DFT results

* cassiterite (tin dioxide), Nb_Sn defect, charge +1, atom: Sn with 6 O at 2.04 to 2.12 Å, 3.2 Å from the defect: r2SCAN QTAIM atomic charge of Sn in the ground state 2.58 e, change in Sn Bader charge relative to the perfect crystal 0.00 e